DFT results

Formula & Functional & Result \\
\hline
cubic Mo3Si(110)/cubic ZnS(110) interface & r2SCAN+rVV10 & minimum atom–atom distance between film and substrate 2.36 Å; interface dipole (ID) -0.574 eV \\
cubic TiN(100)/trigonal BaZnO2(01-12) interface & r2SCAN+rVV10 & minimum atom–atom distance between film and substrate 1.82 Å; interface dipole (ID) 0.322 eV \\
orthorhombic Ti9Se2(010)/tetragonal BaHCl(001) interface & r2SCAN+rVV10 & minimum atom–atom distance between film and substrate 2.56 Å; interface dipole (ID) 0.732 eV \\
I41/amd HfSiO4(101) on Fd-3m C(100) & r2SCAN+rVV10 & minimum atom–atom distance between film and substrate 1.43 Å; interface dipole (ID) -2.34 eV \\
hexagonal Zr(10-10)/orthorhombic CaSO4(001) interface & r2SCAN+rVV10 & minimum atom–atom distance between film and substrate 2.25 Å; interface dipole (ID) 0.974 eV \\
cubic Cu(111)/orthorhombic SrGa2Te4(110) interface, lattice match 2 & r2SCAN+rVV10 & minimum atom–atom distance between film and substrate 2.39 Å; interface dipole (ID) -0.238 eV \\
cubic Au(100)/tetragonal ZnSb2O6(100) interface & r2SCAN+rVV10 & minimum atom–atom distance between film and substrate 2.17 Å; interface dipole (ID) -1.39 eV \\
F-43m ZnS(110) on Fd-3m Si(100), fit 4 & r2SCAN+rVV10 & minimum atom–atom distance between film and substrate 2.17 Å \\
cubic ErSb(100)/cubic RbH(100) interface, lattice match 2 & r2SCAN+rVV10 & minimum atom–atom distance between film and substrate 2.14 Å; interface dipole (ID) 3.39 eV \\
monoclinic HfTe3(001)/hexagonal CdSe(11-20) interface & r2SCAN+rVV10 & minimum atom–atom distance between film and substrate 3.50 Å; interface dipole (ID) -0.136 eV \\
Cmcm Hf3AlN(010) on F-43m CdTe(110) & r2SCAN+rVV10 & minimum atom–atom distance between film and substrate 2.80 Å; interface dipole (ID) -0.113 eV \\
hexagonal InGaO3(0001)/tetragonal Si3Ge(110) [diamond structure (100)] interface & r2SCAN+rVV10 & minimum atom–atom distance between film and substrate 1.60 Å \\
tetragonal V3B2(110)/orthorhombic SrCaSi(001) interface & r2SCAN+rVV10 & minimum atom–atom distance between film and substrate 2.11 Å; interface dipole (ID) 3.19 eV \\
cubic LiTl(100)/monoclinic In6S7(001) interface & r2SCAN+rVV10 & minimum atom–atom distance between film and substrate 2.35 Å; interface dipole (ID) -2.07 eV \\
tetragonal Ta2Se(001)/cubic C(100) interface & r2SCAN+rVV10 & minimum atom–atom distance between film and substrate 1.95 Å \\
P6/mmm YGa2(10-11) on P-4m2 InGaP2(100) [zincblende (110)] & r2SCAN+rVV10 & minimum atom–atom distance between film and substrate 2.50 Å; interface dipole (ID) -0.326 eV \\
cubic Ag(110)/orthorhombic Ag2SiO3(001) interface & r2SCAN+rVV10 & minimum atom–atom distance between film and substrate 2.23 Å; interface dipole (ID) -0.144 eV \\
tetragonal Sn(110)/cubic BaF2(110) interface & r2SCAN+rVV10 & minimum atom–atom distance between film and substrate 2.31 Å; interface dipole (ID) 1.69 eV \\
rhombohedral PdCoO2(01-12)/orthorhombic LaYO3(001) interface & r2SCAN+rVV10 & minimum atom–atom distance between film and substrate 1.93 Å \\
trigonal AgScSe2(0001)/cubic Ge(100) interface, lattice match 2 & r2SCAN+rVV10 & minimum atom–atom distance between film and substrate 2.56 Å; interface dipole (ID) -0.885 eV \\
Cmcm VB(010) on P-62m TaN(11-20) & r2SCAN+rVV10 & minimum atom–atom distance between film and substrate 2.07 Å \\
P6/mmm ZrB2(10-11) on Ia-3 Y2O3(110) & r2SCAN+rVV10 & minimum atom–atom distance between film and substrate 1.48 Å; interface dipole (ID) 2.60 eV \\
cubic Ag(111)/cubic CoSb3(110) interface, lattice match 2 & r2SCAN+rVV10 & minimum atom–atom distance between film and substrate 2.50 Å \\
Fm-3m Au(100) on Pnma BaCeO3(010) & r2SCAN+rVV10 & minimum atom–atom distance between film and substrate 2.22 Å; interface dipole (ID) 2.08 eV \\
cubic Al(110)/cubic Li2Se(110) interface, lattice match 3 & r2SCAN+rVV10 & minimum atom–atom distance between film and substrate 2.59 Å; interface dipole (ID) 0.938 eV \\
cubic Rh(111)/cubic Cs2SnCl6(111) interface & r2SCAN+rVV10 & minimum atom–atom distance between film and substrate 2.40 Å; interface dipole (ID) 0.706 eV \\
cubic SrPd2(100)/tetragonal HfO2(001) interface & r2SCAN+rVV10 & minimum atom–atom distance between film and substrate 2.27 Å; interface dipole (ID) -0.650 eV \\
Pm-3m CoGa(110) on P-4m2 CdZnTe2(100) [zincblende (110)] & r2SCAN+rVV10 & minimum atom–atom distance between film and substrate 2.36 Å; interface dipole (ID) 0.440 eV \\
cubic Pd(110)/cubic InSb(110) interface & r2SCAN+rVV10 & minimum atom–atom distance between film and substrate 2.57 Å; interface dipole (ID) 0.704 eV \\
W(110) [Pm-3n]/orthorhombic SiB3(010) interface & r2SCAN+rVV10 & minimum atom–atom distance between film and substrate 2.14 Å; interface dipole (ID) -0.627 eV \\
cubic ScNi2(111)/trigonal La2O2Se(0001) interface & r2SCAN+rVV10 & minimum atom–atom distance between film and substrate 2.02 Å; interface dipole (ID) 1.35 eV \\
Fm-3m NbC(100) on P21/c Ca3WO6(010), fit 2 & r2SCAN+rVV10 & minimum atom–atom distance between film and substrate 1.95 Å; interface dipole (ID) 0.383 eV \\